DFT results

crystal & method & remark & site-to-site spread (1σ) in the reaction energy of filling V_O from ½F2 (empty q = 0, filled q = +1, EF at the CBM) [eV] & site-to-site spread (1σ) in the reaction energy of filling V_O from ½F2 (empty q = +2, filled q = +1, EF at the CBM) [eV] \\
\hline
single F-for-O substitution in an amorphous oxide with cation composition In:Ga:Zn = 1:3:6 & HSE06 (relaxed in HSE06) & a learned potential made the glass; not checked against measurements & 0.33 & 0.35 \\